According to GFN1-xTB (tight binding), W2Mo2Se7Te (Pm) (under biaxial strain of +0.75% in the (100) plane) (remark: doubtful: it relaxed to a cell whose proportions differ from the given one's by over 8%) has a direction-averaged hole mass mh (harmonic mean) of 0.524 m_0, a ΔE vs. the undeformed cell of 1.163 meV per atom and a mean in-plane normal stress in the tension-positive convention of 1.249 GPa. According to MACE-MPA-0+D3(BJ) (machine-learned potential), MgZn2In2O6 (R3m) (+2.4% biaxial strain in the (0001) plane, other dimensions held) has a ΔE vs. the undeformed cell of 14.83 meV per atom and a mean in-plane normal stress in the tension-positive convention of 7.143 GPa. At the HSE06 hybrid DFT level, TiVO4 (C2/c) shows a net magnetization of 0.17 μB per atom. At the DFT (PBEsol) level, Ag3AsO4 (P-43n) shows an E_f of -0.55 eV/atom. In experiments on it, the formation enthalpy is -634 kJ/mol, or -0.821 eV/atom (cubic, 298 K).